DFT results

La4PSe3 (I4/mmm) by r2SCAN+D3(BJ)-ATM => theoretical E_g 0.00 eV
SrCa7 (Fm-3m), Ba substituting for Sr, 1 in 4 by r2SCAN+SOC => energy of substitution 0.16 eV
La2ScZrAs4 (P2/m), neutral La-site vacancy (site 2 of 2), simulation box of 32 atoms by r2SCAN+SOC => electronic density of states near the Fermi level (within about 0.4 eV) 0.180 states/eV per atom
Ca6CuPdGa6Sn4 (P-62m) by r²SCAN => electronic density of states near the Fermi level (within about 0.4 eV) 0.287 states/eV per atom
V3PdCu (I4mm), (110) surface, 4.2 Å film by optPBE-vdW => work function φ 4.62 eV
CoNiB2 (Pmc21) by PBEsol => electronic density of states near the Fermi level (within about 0.4 eV) 0.498 states/eV per atom, polycrystalline shear modulus in the Voigt-Reuss-Hill approximation 134.9 GPa, VRH-averaged elastic modulus E 352.8 GPa, frequency of the highest optical mode at Γ in the computed cell 770.1 cm^-1, excess enthalpy over a mechanical mixture of Pnma CoB and Pnma NiB 12.26 meV per atom, isotropic Poisson ratio (VRH) 0.307
Sr3Lu4O9 (R3), neutral Lu-site vacancy (site 4 of 4), pure-element reservoirs, 32-atom supercell by WC (remark: doubtful: it includes the strain energy of another functional's geometry) => formation energy 12.24 eV
Se(110) surface (Cmcm), film thickness 8.7 Å by HSE06 (remark: doubtful: it includes the strain energy of another functional's geometry) => surface energy γ 0.07 J m-2; vs experiment: Se (P3121): mean surface energy = 0.291 J/m² (sessile drop)
UB12(001) surface (Fm-3m), film thickness 11.1 Å by r2SCAN+rVV10 => surface energy γ 4.35 J m-2
Ta2WMoC4 (P3m1) by MACE-MPA-0 (machine-learned potential) => E_form -0.17 eV atom⁻¹
TaMoFe4 (P-3m1), (10-10) surface, 4.0 Å film by EAM (force field) => surface energy γ 2.37 J m-2
KMnTe2(100) surface (I-4m2), film thickness 4.3 Å by TM (remark: doubtful: it includes the strain energy of another functional's geometry) => surface energy γ 0.44 J m-2
PtCu5 (P4/mmm) by r2SCAN+SOC => cell volume per atom 12.1 Å^3/atom
Cd3Hg2STe4 (P1), substitutional In impurity at the Cd site (next to 4 Te), 1-in-9 replacement by r²SCAN => a-axis length 4.544 angstrom, b-axis length 6.435 angstrom, cell length c 12.13 angstrom, mean dopant–neighbour distance over the 4 closest atoms 2.841 angstrom, volume change per atom 1.248 %
CaCoS2O8 (C2/m), neutral O-site vacancy (site 1 of 3), simulation box of 36 atoms by PBE0-1/3 => theoretical largest energy gap near the Fermi level 6.829 eV, theoretical occupied-unoccupied gap 6.829 eV, cell spin magnetic moment 9 μB, largest local spin magnetic moment μ_spin 2.735 μB
WCo2Pt (I-4m2) by HSE06 => electronic density of states near the Fermi level (within about 0.2 eV) 0.358 states/eV per atom, spin polarisation in the vicinity of the Fermi level 21.29 %, largest local spin magnetic moment μ_spin 2.054 μB